- organosilicate glass (SiCOH) with one methyl group to three Si (modelled as Si30C10O55H30), one Xe atom, at one cell's lowest site, centred 3.11 Å from the nearest atom of the undisturbed glass, closest contact Xe to H 3.24 Å: r²SCAN+rVV10 (remark: not checked against measurements; the glass is a bond-switching model) solution energy (relative to the free gas, negative if bound) -0.40 eV, zero-point energy correction to the solution energy 0.01 eV
- bare Mo(110), reaction Mo(NMe2)4 → C8H23MoN4* + H* (by C-H scission; Mo(NMe2)4 = tetrakis(dimethylamido)molybdenum) at a full inhibitor layer of acetylacetone (enol) (bound by Hacac → C5H7O2* + ½ H2; 3.3 per nm²), 1.54 nm² cell: r²SCAN+rVV10 (remark: not checked against measurements; an unconfirmed saddle) TS energy relative to separated reactants 1.56 eV, activation barrier from the adsorbed state 2.28 eV, ΔE$_{TS}$ = E$_{TS}$(with inhibitor) − E$_{TS}$(without inhibitor), best site on each surface 5.50 eV
- WOBr/W(110) adsorption system: RPBE//rev-vdW-DF2 (remark: the same calculation in rev-vdW-DF2 missed its lab check on binding energies) G$_{ads}$ (harmonic), 10 Pa, 200 °C -3.90 eV, G$_{ads}$ (harmonic), 10 Pa, 300 °C -3.60 eV, G$_{ads}$ (harmonic), 10 Pa, 400 °C -3.30 eV
- cleavage of the free Pd(OH) cation into Pd⁺ and a neutral OH fragment: ωB97M-V//ωB97X-D3(BJ) (remark: not checked against measurements) D(0 K) 1.51 eV
- Al-doped rutile TiO$_{2}$ with 2 Al replacing Ti and 1 O vacancy per 8 formula units, lowest arrangement found, (110) film strained 50% of the way to the lattice of MoO2, space group Cm, the ideal rutile cell's axes a ≤ b: r²SCAN+rVV10 (remark: not checked against measurements) a 4.626 angstrom, unit cell parameter b 4.626 angstrom, c-axis lattice constant 2.868 angstrom, V per formula unit 30.69 Å³, max(abs(α − 90°), abs(β − 90°), abs(γ − 90°)) 0.5 °
- Si$_{32}$C$_{16}$O$_{48}$H$_{32}$ supercell representing OSG (SiCOH) with one CH$_{2}$ bridge per three oxygen bridges, one H2 molecule, at one cell's lowest site, centred 2.77 Å from the nearest atom of the undisturbed glass, closest contact H to H 2.72 Å, at rest: r²SCAN+rVV10 (remark: the glass is a bond-switching model) atoms-in-molecules (AIM) net molecular charge 0.00 e, intramolecular bond length 0.746 angstrom, maximum atomic displacement of the glass 0.03 angstrom, glass-network distortion energy ΔE$_{dist}$ 0.00 eV
- gas-phase dissociative ionization e⁻ + InH2(iPr) → InH(iPr) + H⁺ + 2 e⁻: B2GP-PLYP-D3(BJ)//ωB97X-D3(BJ) (remark: not checked against measurements) thermochemical threshold at 0 K 16.43 eV
- Ir adatom on CsCl-type IrAl(110), one per surface cell, 101 Å² surface cell: PBEsol + SOC + Boltzmann transport (remark: the same calculation in r2SCAN missed its lab check on pure metals; a wider cell would probably scatter more) complement of the specularity parameter, 1 - p (0 for specular scattering) 0.248, direction-averaged (ρ − ρ$_{bulk}$)·d per surface of a thick film 10.76 μΩ cm nm, surface-scattering contribution to the resistivity–thickness product per surface, thick-film limit, current along [001] 5.56 μΩ cm nm, surface-scattering contribution to the resistivity–thickness product per surface, thick-film limit, current along [1$\bar{1}$0] 15.82 μΩ cm nm, σ$_{diff}$ per defect 5.5 Å², added resistivity × thickness versus the clean surface, scaled to one defect per nm² 2.38 μΩ cm nm
- H abstraction from adsorbed SiHOC(CH$_{3}$)(CHC(CH$_{3}$)(O)), giving SiOC(CH$_{3}$)(CHC(CH$_{3}$)(O))* + H*, on Ni/Si-terminated NiSi(111): harmonic transition-state theory on optB88-vdW//rev-vdW-DF2 (remark: the same calculation in rev-vdW-DF2 missed its lab check on barriers; the saddle has no imaginary mode on a rigid slab; the saddle is mainly another motion than the bond's breaking) log10 of the rate constant of the forward reaction in s⁻¹ at 200 °C 4.6, log10 of the rate constant of the forward reaction in s⁻¹ at 300 °C 5.9, log10 of the rate constant of the forward reaction in s⁻¹ at 400 °C 6.7
- the third transition state in the aqueous cleavage of the Si-N bond of Si(NH2)F2-NH2 (a cluster model of silicon nitride) by HF2⁻, 3 further explicit waters, etchant at 1 mol/L, associative path; at this point: Si-F forms: B3LYP-D4/C-PCM distance between the central Si and the leaving N 1.919 angstrom, modulus of the imaginary frequency ω$_{i}$ 112 cm⁻¹, incipient Si–F bond length 2.515 angstrom, ∠(incoming group···central atom–leaving group) 72 °
- missing oxygen atom in amorphous In-Ga oxide with an In-to-Ga atomic ratio of 1:1, 180-atom sample no. 2, Fermi level at the conduction band minimum, against ½O2: r²SCAN (remark: a learned potential made the glass; not checked against measurements; corrected for the glass's own relaxation) E$_{f}$ at the most stable site (q = +2) 1.93 eV
- gas-phase DEA reaction PtCl₄ + e⁻ → PtCl₃ + Cl⁻: CCSD(T)//ωB97X-D3(BJ) (remark: not checked against measurements) thermochemical threshold at 0 K -1.82 eV